Simulation summary

| Compound | System | Method | Remark | Harmonic frequency ω of the band's lowest-frequency mode [cm-1] | ω_harm (highest mode of the band) [cm-1] |
|---|---|---|---|---|---|
| hydroxylated α-cristobalite SiO2(101) (single silanols, 4.9 OH/nm²) | band of the umbrella of CH3 bonded to Si (2 modes per cell) at the reacting site after the step O-H* + SiMe3Cl → O-SiMe2Cl* + CH4, in-plane cell area of 1.6 nm² | r²SCAN+rVV10 | such values missed their lab check in r2SCAN+rVV10; the product may have lower forms | 1278 | 1282 |
| fully passivated Si(100)-2×1 with one NH2 on each dimer atom along one side of the row and one H on each along the other | band of the rock of NH2 bonded to Si (2 modes per cell) at the reacting site after the step N-H* + HfCl4 → N-HfCl3* + HCl, in-plane cell area of 1.2 nm² | r²SCAN+rVV10 | the product may have lower forms | 824 | 829 |